Simulation summary

[hybrid DFT (HSE06)] ζ-Nb₂O₅, Mo at an interstitial site (remark: a lower state may be missing; less sure for a partly filled d or f shell; the host's gap is unsure; this method missed its lab check): (+/3+) thermodynamic transition level above the valence band edge = 3.20 eV, (+/3+) thermodynamic transition level below the conduction band edge = 0.97 eV, (0/+) thermodynamic transition level above the valence band edge = 3.54 eV, (0/+) thermodynamic transition level below the conduction band edge = 0.63 eV
[hybrid DFT (HSE06)] B20 RuSi, Br atom occupying a Si lattice site (remark: an unsure finite-size correction; spin-orbit coupling matters here, and is left out; a less sure level; a level near a band edge may be too shallow; this method missed its lab check): (0/+) thermodynamic transition level above the valence band edge = 0.43 eV, (0/+) thermodynamic transition level below the conduction band edge = 0.32 eV
[DD-r2SCAN] wurtzite AlN in P63mc, Pd on Al's site, in its lowest form at each charge (remark: not checked against measurements): (−/0) thermodynamic transition level above the valence band edge = 3.01 eV, dε(0/-1)/dP, referenced to the VBM = 10 meV/GPa, pressure coefficient of the (0/-1) transition level relative to the conduction band, as depth below the CBM = 34 meV/GPa
[hybrid DFT (HSE06)] α-Ga₂O₃ in #167, P atom occupying an O lattice site (remark: an unsure finite-size correction; the host's gap may be too narrow; not checked against measurements): (5+/7+) thermodynamic transition level above the valence band edge = 2.03 eV, (5+/7+) thermodynamic transition level below the conduction band edge = 2.61 eV
[hybrid DFT (HSE06)] single W vacancy in suspended monolayer 2H-WSe₂ subjected to 4% equibiaxial tension (remark: such values missed their lab check): (2−/−) thermodynamic transition level above the valence band edge = 1.74 eV, (2−/−) thermodynamic transition level below the conduction band edge = -0.25 eV, (-1/-2) charge transition level relative to the vacuum level = -3.85 eV
[DD-r2SCAN] InGaZnO4 in P2/m, Os on Ga's site, with its cations ordered, in its lowest form at each charge (remark: the spin is unsure; not checked against measurements): (+/2+) thermodynamic transition level above the valence band edge = 2.41 eV, dε(+2/+1)/dP, referenced to the VBM = -19 meV/GPa, pressure coefficient of the (+2/+1) transition level relative to the conduction band, as depth below the CBM = 42 meV/GPa
[G0W0 from r2SCAN + r2SCAN relaxation energies] α-quartz GeO2 in P3121, Sb on Ge's site (remark: the host's gap may be too narrow; not converged with the cell's size; not checked against measurements): (−/+) thermodynamic transition level above the valence band edge = 4.43 eV
[r2SCAN+rVV10 with spin–orbit coupling] B adsorbed on free-standing single-layer 2H-WS₂ (remark: such values missed their lab check): (+/2+) thermodynamic transition level above the valence band edge = -0.78 eV, (+/2+) thermodynamic transition level below the conduction band edge = 2.49 eV, (+2/+1) charge transition level relative to the vacuum level = -6.50 eV
[G0W0 from r2SCAN + r2SCAN relaxation energies] ordered Hf₀.₅Zr₀.₅O₂ in #65, P atom occupying an O lattice site, 4g site, 1 × Hf + 2 × Zr at avg. 2.10 Å (remark: the host's gap may be too narrow; not converged with the cell's size; not checked against measurements): (−/3+) thermodynamic transition level above the valence band edge = 3.34 eV
[hybrid DFT (HSE06)] wurtzite GaN, P at an interstitial site (remark: a lower state may be missing; the guest may have taken a host atom's site; an unsure finite-size correction; the host's gap may be too narrow; this method missed its lab check): (3+/5+) thermodynamic transition level above the valence band edge = 1.10 eV, (3+/5+) thermodynamic transition level below the conduction band edge = 2.11 eV
[hybrid DFT (HSE06)] zinc-blende GaAs in #216, vacant As site adjacent to a Si atom occupying a Ga lattice site, M_tot = 0 μ_B at q = +2, M_tot = 1 μ_B at q = +1, metastable state at q = +2 (remark: one charge is never the lowest (negative U); the pair isn't bound at some charges): (+/2+) thermodynamic transition level above the valence band edge = 0.65 eV, (+/2+) thermodynamic transition level below the conduction band edge = 0.69 eV
[r2SCAN+rVV10 with HSE06 band edges] h-BN in #194, Al atom occupying a B lattice site (remark: may be too deep; the host's gap may be too narrow; the carriers may be the host's own): (2−/0) thermodynamic transition level above the valence band edge = 5.07 eV, (2−/0) thermodynamic transition level below the conduction band edge = 0.44 eV